DFT results

1. TiV2NbO8 (C2/m), +2.4% biaxial strain parallel to (010): DFT (PBE) calculated band gap 0.00 eV
2. LiV2O4 (Fd-3m), -3% uniaxial strain along [001]: SCAN calculated band gap 0.00 eV
3. ordered Sn0.5Ge0.5Se (Cmc21), +2.4% biaxial (100) strain at constant perpendicular cell length: DFT-LDA calculated band gap 0.31 eV
4. Sn2Ge2Se3Te (Pm): HSE06@PBE calculated band gap 0.65 eV
5. HfZr2O6 (Immm): HSE06@PBE calculated band gap 5.46 eV
6. WOs2Al (Fm-3m): DFT (PBEsol) calculated band gap 0.00 eV
7. HfZr2VTe8 (P3m1): DFT (PBE) calculated band gap 0.00 eV
8. ordered Ge0.5Sn0.5O (P21/m): HSE06@PBE calculated band gap 0.80 eV